Within r²SCAN, a (113)-oriented surface of tetragonal Pd5InP in No. 123 is found to have a work function φ of 4.6 eV. A (010)-oriented surface of orthorhombic Sc3CO2 in No. 71 was studied in r²SCAN, where its work function φ equals 1.6 eV. The (100) surface of delta-TaN in Fm-3m was studied in r²SCAN, where its work function φ equals 2.9 eV. In the lab, TaN (phase not stated) shows a work function of 4.3 eV (film, approximate, gate metal). The (201) surface of Nb4NiSi in P4/mcc (no spin) was studied in r²SCAN, where its work function φ equals 3.9 eV. A (100)-oriented surface of tetragonal ScHfRh2 in No. 139 was studied in r²SCAN, where its work function φ equals 4.1 eV. Within r²SCAN, a (001)-oriented surface of tetragonal Ta5Ge3 in No. 140 is found to have a work function φ of 3.9 eV. A (110)-oriented surface of tetragonal RuNbO4 in No. 109 was studied in r²SCAN, where its work function φ equals 6.2 eV. Within r²SCAN, the (100) surface of AuCd3 in Pm-3m is found to have a work function φ of 3.8 eV. Within r²SCAN, the (010) surface of Nb8Fe in Fmmm (no spin) is found to have a work function φ of 3.9 eV. Within r²SCAN, a (110)-oriented surface of orthorhombic CaAg10Al2 in No. 71 is found to have a work function φ of 4.1 eV. Within r²SCAN, the (023) surface of Nb4GaC2 in Cmcm is found to have a work function φ of 3.7 eV. Within r²SCAN, a (20-21)-oriented surface of hexagonal ScAlSi in No. 189 is found to have a work function φ of 4.0 eV. A (112)-oriented surface of tetragonal MnRhZn6 in No. 123 was studied in r²SCAN, where its work function φ equals 4.6 eV. A (310)-oriented surface of monoclinic NbW4 in No. 12 was studied in r²SCAN, where its work function φ equals 4.5 eV. A (001)-oriented surface of tetragonal Sr4Nb3O10 in No. 139 was studied in r²SCAN, where its work function φ equals 2.1 eV. A (10-10)-oriented surface of trigonal Ca9Bi3N2 in No. 164 was studied in r²SCAN, where its work function φ equals 2.9 eV.